First-principles data

HSE12 predicts that P1 Pt1 Ru1 in #216 has a density of states within about 0.2 eV of the Fermi level of 0.240 states/eV per atom and a mean Fermi velocity of 11.78 10⁵ m/s.

Experimentally, unstrained MnSe2 (cubic, Pa-3) has an ordered moment of 5 μB (for Mn, 4.2 K). r²SCAN gives 1T-MnSe₂ (+2.25% equibiaxial strain in (0001)) a density of states within about 0.2 eV of the Fermi level of 0.275 states/eV per atom, a mean Fermi velocity of 4.939 10⁵ m/s, a spin polarisation near the Fermi level of 76.86 % and a largest spin moment on one atom of 3.514 μB.